[transition-state theory on optB88-vdW//r²SCAN+rVV10] bare cobalt(0001), reaction C6H17N2Si* + H2O → SiMe2(NMe2)2 + OH* at a full inhibitor layer of bis(dimethylamino)dimethylsilane (bound by SiMe2(NMe2)2 → SiC6H17N2* + ½ H2; 0.7 per nm²), 1.47 nm² periodic slab, gas held at 10 Pa (remark: r2SCAN+rVV10 missed its lab check on layers' densities and losses): log10 of the net rate per site in s⁻¹, ignoring competing reactions (150 °C) = -5.8, log10 of the net rate per site in s⁻¹, ignoring competing reactions (250 °C) = -4.5, log10 of the net rate per site in s⁻¹, ignoring competing reactions (350 °C) = -3.7, log10 of the net rate per site in s⁻¹, ignoring competing reactions (450 °C) = -3.0
[GGA-PBEsol] Ir in Fm-3m, (112) surface, unreconstructed, vicinal to (111) (remark: not checked against measurements): work function = 5.39 eV [expt.: Ir (fcc (A1), Fm-3m): work function = 5.4 eV]
[r²SCAN] Σ13(320)[001] STGB in bcc Mo: radius of the largest interstitial hole, to the nearest nucleus = 2.05 Å
[HSE06-D3(BJ)//r²SCAN+rVV10] amorphous Si3N4 with 4.3 NH2 and 4.3 NH per nm², carrying the product of RuO4 → RuO4* (with new covalent bonds), reaction RuO2(μ-O)2* + H2 → RuHO(OH)(μ-O)2*, in-plane cell area 1.16 nm² (remark: not checked against measurements; a spin crossing wasn't calculated; its edge-sharing tetrahedra may be unusually reactive; one patch of a glass that a learned potential made; the precursor's own reaction is doubtful; the slab has a lower form): activation barrier (from the adsorbed state) = 0.77 eV, transition-state energy (relative to the separated reactants) = 0.67 eV
[rev-vdW-DF2] SiF* → F* + Si* on the Si-terminated C54-TiSi₂(111) surface (remark: the surface itself rearranges): F-Si distance in the transition state (breaking bond) = 1.90 Å, magnitude of the transition state's imaginary frequency (rigid slab) = 165 cm-1, net Bader charge on the adsorbate in the transition state = -0.66 e, zero-point correction to the forward barrier = -0.03 eV
[r²SCAN+rVV10] BSG dielectric containing four boron atoms per 15 silicon atoms (represented by Si₃₀B₈O₇₂), reaction B-O + HF → B-F + H-O of one molecule with one B-O bond, at one 1.37 Å bond picked for a low transition state, with the attacked B bonded to 3 O, and the leaving O to 1 B and 1 Si at an angle of 125° to the bond, with the molecule beside it, before it reacts (remark: the glass is a bond-switching model): distance from the attacked B to the leaving O = 1.37 Å, distance from the attacked B to the molecule's F = 3.05 Å, distance from the molecule's F to the transferred H = 0.95 Å, distance from the leaving O to the transferred H = 3.12 Å
[scalar-relativistic LDA] isolated neutral La–Tl atom pair, most stable electronic state found, E = 0 for the dissociated atoms (remark: not checked against measurements): interaction energy (0.4 Å apart) = 9476.9 eV, interaction energy (0.45 Å apart) = 6654.2 eV, interaction energy (0.5 Å apart) = 4825.0 eV, interaction energy (0.6 Å apart) = 2656.2 eV, interaction energy (0.7 Å apart) = 1533.3 eV, interaction energy (0.8 Å apart) = 930.8 eV
[r²SCAN] amorphous InGaZnO4 (cooled at 270 K/ps), Ga atom (bonded to 4 O; 3.89 Å from the defect) at an O vacancy (charge 0; the missing O was bonded to 2 In and 1 Ga; nearest metals Ga at 1.6 Å, In at 1.7 Å, In at 2.5 Å, In at 3.5 Å and In at 3.5 Å) (remark: such values missed their lab check; a learned potential made the glass; the sign means little, as η is near 1): quadrupole coupling C_Q of ⁷¹Ga = 17.6 MHz, field-gradient asymmetry η = 0.95
[ωB97M-V without VV10//ωB97X-D3(BJ)] gaseous Mo(NtBu)(NH2), name: amido(tert-butylimido)molybdenum: dipole moment = 0.85 D
[optB88-vdW//rev-vdW-DF2] the reaction CH3CH(CH3)NC(CH3)NC(CH3)CH3* → CH3CH(CH3)NC(CH3)NC(CH2)CH3* + H* on Co/Si-terminated CoSi(100) (remark: the same calculation in rev-vdW-DF2 missed its lab check): activation barrier from the adsorbed reactant = 0.39 eV, energy of the transition state relative to the gas-phase reactant = -2.37 eV
[TASK on r²SCAN geometries] Si (Fd-3m) with N on 3.12% of the Si sites (1.5×10²¹ cm⁻³), periodic array of neutral dopants, at the undoped r2SCAN lattice, site symmetry 3m, no spin-orbit coupling (remark: not checked against measurements; another form is close in energy, and other methods may prefer it): shift on doping of the lowest level into which the conduction band edge splits (minority spin) = -0.176 eV, spectral weight of the lowest level into which the conduction band edge splits (minority spin) = 52 %, shift on doping of the second-lowest level into which the conduction band edge splits (minority spin) = 0.381 eV, spectral weight of the second-lowest level into which the conduction band edge splits (minority spin) = 37 %
[r²SCAN-D4//ωB97X-D3(BJ)] gas-phase dissociative ionization e⁻ + WF5(SMe) → WF4(SMe)⁺ + F + 2 e⁻ (remark: not checked against measurements): thermochemical threshold energy at 0 K = 12.66 eV